{"compound": "Ni5Sn", "space_group": "R32", "method": "PBEsol", "incompressibility [GPa]": 202}